Computed values

Sb adsorbed on free-standing monolayer 1T-ZrSe$_{2}$ by rev-vdW-DF2 (remark: depends on the cell's size; a carrier spreads over the cell; its spin or shape changed in this method; such values missed their lab check) -> transition level above valence band (0/-1) 0.67 eV, transition level below conduction band (0/-1) -0.21 eV, transition level relative to the vacuum level (0/-1) -5.09 eV
monoclinic HfO2 [P21/c], Re on Hf's site, net spin 3 μB at charge 0 and 2 μB at charge -1 by DD-r²SCAN -> transition level above valence band (0/-1) 5.16 eV, transition level below conduction band (0/-1) 1.42 eV
a-InGaZnO$_{4}$:O_i, at a site where it rests at charge 0 as a peroxide ion, with O bonded to Ga at 1.91 Å, In at 2.63 Å, and O bonded to In at 2.17 Å, In at 2.24 Å by r²SCAN (remark: a learned potential made the glass; not checked against measurements, and a related check on crystals missed; one site in one model; includes a lasting rearrangement of the glass) -> transition level above valence band (0/-2) 0.49 eV
B-tantalum pentoxide [C2/c, #15], beryllium atom occupying a tantalum lattice site (BeTa) by HSE (remark: a charge may not be stable; the host's gap is unsure) -> transition level above valence band (+2/+1) 1.35 eV, transition level below conduction band (+2/+1) 3.41 eV, transition level above valence band (+1/0) 1.44 eV, transition level below conduction band (+1/0) 3.32 eV
triclinic ordered Hf$_{0.5}$Zr$_{0.5}$O$_{2}$ [P$\bar{1}$, #2], indium atom occupying a zirconium lattice site (InZr), an ordered alloy by r²SCAN with HSE06 band edges + a polaron self-interaction correction (remark: a charge may not be stable; the host's gap may be too narrow; the carriers probably lie mostly on the host's atoms; this method missed its lab check) -> transition level above valence band (0/-1) 0.89 eV, transition level below conduction band (0/-1) 4.49 eV
O interstitial in amorphous In-Ga-Zn-O (In:Ga:Zn = 1:2:1), at a site where it rests at charge 0 as a peroxide ion, with O bonded to Zn at 2.00 Å, Zn at 2.03 Å, Zn at 2.14 Å, and O bonded to Ga at 2.03 Å by r²SCAN (remark: a learned potential made the glass; not checked against measurements, and a related check on crystals missed; one site in one model) -> transition level above valence band (0/-2) 0.84 eV
CuAu-type In$_{0.5}$Ga$_{0.5}$As, indium-site vacancy (VIn), an ordered alloy, in its lowest form at each charge by r²SCAN (remark: one charge would lose its carrier to a band; not checked against measurements) -> transition level above valence band (-1/-2) 0.33 eV, pressure coefficient of the transition level's height above the valence band (-1/-2) 2 meV/GPa, pressure coefficient of the transition level's depth below the conduction band (-1/-2) 94 meV/GPa
cubic ordered ZnSe$_{0.25}$S$_{0.75}$ [P$\bar{4}$3m, #215], antimony atom occupying a selenium lattice site (SbSe), an ordered alloy by DD-RSH-CAM (remark: this method missed its lab check) -> transition level above valence band (+1/0) 1.05 eV, transition level below conduction band (+1/0) 2.64 eV, transition level above valence band (0/-1) 1.75 eV, transition level below conduction band (0/-1) 1.94 eV
tetragonal lead titanate, sodium at an interstitial site (Na$_{\mathrm{i}}$) by DD-RSH-CAM + a hydrogenic model with r²SCAN's band mass (remark: a lower state may be missing; this method missed its lab check) -> transition level above valence band (+1/0) 3.87 eV, transition level below conduction band (+1/0) 0.01 eV
monoclinic zirconia, fluorine atom occupying an oxygen lattice site complexed with a nitrogen atom occupying an oxygen lattice site (FO–NO), in its lowest form at each charge by HSE (remark: the pair may not be bound; its two charges lie on unlike sites or axes; not checked against measurements) -> transition level above valence band (+3/0) 1.65 eV, pressure coefficient of the transition level's height above the valence band (+3/0) -6 meV/GPa, pressure coefficient of the transition level's depth below the conduction band (+3/0) 2 meV/GPa
O interstitial in amorphous Ga-Zn-O (Ga:Zn = 1:5), at a site where it rests at charge 0 as a peroxide ion, with O bonded to Ga at 1.94 Å, Zn at 2.05 Å, Zn at 2.23 Å, and O bonded to Zn at 1.97 Å, Zn at 2.14 Å by HSE06 (relaxed in HSE06) (remark: a learned potential made the glass; not checked against measurements, and a related check on crystals missed; one site in one model) -> transition level above valence band (0/-2) 1.41 eV
bixbyite yttrium oxide, selenium atom occupying an oxygen lattice site (SeO) by r²SCAN with HSE06 band edges (remark: an unsure finite-size correction; the host's gap may be too narrow) -> transition level above valence band (+4/+2) 1.10 eV, transition level below conduction band (+4/+2) 4.56 eV
diamond (carbon), hydrogen at an interstitial site (H$_{\mathrm{i}}$) by HSE (remark: the host's gap may be too narrow; not checked against measurements) -> transition level above valence band (+1/0) 1.54 eV, transition level below conduction band (+1/0) 3.75 eV, transition level above valence band (0/-1) 3.91 eV, transition level below conduction band (0/-1) 1.39 eV
zinc blende indium phosphide [F$\bar{4}$3m, #216], molybdenum at an interstitial site (Mo$_{\mathrm{i}}$) by r²SCAN+rVV10 with HSE06 band edges (remark: a lower state may be missing; less sure for a partly filled d or f shell) -> transition level above valence band (+2/+1) 0.56 eV, transition level below conduction band (+2/+1) 0.86 eV
monoclinic gallium oxide, tellurium atom occupying an oxygen lattice site (TeO), on the O site with 3 Ga neighbours at a mean 1.91 Å, net spin 0 μB at charge +2 and 1 μB at charge +1 by HSE (remark: one charge is never the lowest (negative U)) -> transition level above valence band (+2/+1) 2.31 eV, transition level below conduction band (+2/+1) 1.90 eV
anatase titanium dioxide, aluminum atom occupying a titanium lattice site complexed with a nitrogen atom occupying an oxygen lattice site (AlTi–NO), in its lowest form at each charge by r²SCAN (remark: the pair may not be bound; not checked against measurements) -> transition level above valence band (+1/-2) 1.57 eV, pressure coefficient of the transition level's height above the valence band (+1/-2) -22 meV/GPa, pressure coefficient of the transition level's depth below the conduction band (+1/-2) 19 meV/GPa
zinc-blende BP [F-43m], interstitial F by r²SCAN with HSE06 band edges (remark: a lower state may be missing) -> transition level above valence band (+1/0) 1.13 eV, transition level below conduction band (+1/0) 0.83 eV, transition level above valence band (0/-1) 1.71 eV, transition level below conduction band (0/-1) 0.26 eV
amorphous SiBCN with 8% H and one added Ru atom, mean over cells' lowest sites by r²SCAN (remark: not checked against measurements; the glass is a bond-switching model; the guest binds to a flaw of the glass in some cells) -> transition level above valence band (0/-1) 1.98 eV
zincite (zinc oxide), copper atom occupying a zinc lattice site complexed with a zinc-site vacancy (CuZn–VZn), in its lowest form at each charge by r²SCAN (remark: not checked against measurements) -> transition level above valence band (0/-1) 0.25 eV, pressure coefficient of the transition level's height above the valence band (0/-1) 1 meV/GPa, pressure coefficient of the transition level's depth below the conduction band (0/-1) 9 meV/GPa
wurtzite aluminum nitride, oxygen atom occupying a nitrogen lattice site complexed with hydrogen at an interstitial site (O$_{\mathrm{N}}$–H$_{\mathrm{i}}$), in its lowest form at each charge by HSE (remark: the pair may not be bound; not checked against measurements) -> transition level above valence band (+2/0) 2.42 eV, pressure coefficient of the transition level's height above the valence band (+2/0) -9 meV/GPa, pressure coefficient of the transition level's depth below the conduction band (+2/0) 52 meV/GPa
N occupying the oxygen site in a-In$_{2}$O$_{3}$, at an O site originally bonded to In at 2.02 Å, In at 2.10 Å, In at 2.16 Å by r²SCAN (remark: a learned potential made the glass; not checked against measurements, and a related check on crystals missed; one site in one model; in a larger cell the conduction band may take its electrons) -> transition level above valence band (+1/-1) 1.09 eV
molybdenum interstitial in amorphous In$_{2}$O$_{3}$, mean over cells' lowest sites by r²SCAN+rVV10 on r²SCAN geometries (remark: not checked against measurements; a learned potential made the glass; charge or spin leaves the guest in some cells; a charge between them is left out, as it didn't stay on the guest; inside a band) -> transition level above valence band (+6/0) 1.67 eV
cubic scandium oxide [Ia$\bar{3}$, #206], oxygen divacancy (VO–VO), in its lowest form at each charge by DD-r²SCAN (remark: not checked against measurements) -> transition level above valence band (0/-1) 5.83 eV, pressure coefficient of the transition level's height above the valence band (0/-1) 9 meV/GPa, pressure coefficient of the transition level's depth below the conduction band (0/-1) -1 meV/GPa
α-silicon nitride, gold at an interstitial site (Au$_{\mathrm{i}}$) by G0W0 from r²SCAN + r²SCAN relaxation energies (remark: a lower state may be missing; spin-orbit coupling matters here, and is left out; less sure for a partly filled d or f shell; a charge may not be stable; the carriers may be the host's own; the host's gap may be too narrow; not converged with the cell's size; not checked against measurements) -> transition level above valence band (-1/-3) 6.38 eV